chalcopyrite CdSnAs2, under biaxial strain of +1.6% in the (110) plane by MACE-MPA-0+D3(BJ) (machine-learned potential) (remark: without LO-TO splitting) -> highest zone-center phonon frequency 214 cm⁻¹
B2 CoGa (space group Pm-3m) by LDA (remark: without LO-TO splitting) -> highest zone-center phonon frequency 251 cm⁻¹
Rb2SiH6 (space group Fm-3m) by PBEsol -> formation energy -0.23 eV per atom
ordered BiSeI0.5Br0.5 (space group Pm), +2.4% strain applied along the [001] axis by MACE-MPA-0+D3(BJ) (machine-learned potential) -> volume 33.2 Å³ per atom
Zr4NiRu (space group I422) by HSE06 -> bulk modulus 130 GPa
AgCuZn2 (space group P4/mmm) by PBEsol -> resistivity times mean free path, ρλ (mean over directions) 8.052 10⁻¹⁶ Ω m², resistivity times mean free path, ρλ (in the basal plane) 7.694 10⁻¹⁶ Ω m², resistivity times mean free path, ρλ (along c) 8.877 10⁻¹⁶ Ω m², Poisson's ratio (Hill average) 0.375
ordered BaSe0.25Te0.75 (space group Cmmm), under biaxial strain of -1.6% in the (001) plane by PBEsol (remark: without LO-TO splitting) -> highest zone-center phonon frequency 125 cm⁻¹
ordered Cs1.5Rb0.5S (space group P-4m2), under an applied pressure of 0.5 GPa by PBEsol -> volume 40.4 Å³ per atom